Q: What does r2SCAN meta-GGA give for the 119Sn Mössbauer spectrum of Ag<sub>5</sub>AuSn [C2/c, No. 15]?
A: The Sn Mössbauer isomer shift with respect to CaSnO<sub>3</sub> or SnO<sub>2</sub> is 2.34 mm/s, the quadrupolar splitting for Sn is -1.46 mm/s, the V<sub>zz</sub>(Sn) is 17.4 ×10²¹ V/m² and the electric field gradient asymmetry η at the tin nucleus is 0.27.

Q: What does r2SCAN meta-GGA give for the 119Sn Mössbauer spectrum of CeSnOS<sub>2</sub> [P4/nmm, No. 129]?
A: The Sn Mössbauer isomer shift with respect to CaSnO<sub>3</sub> or SnO<sub>2</sub> is 3.01 mm/s.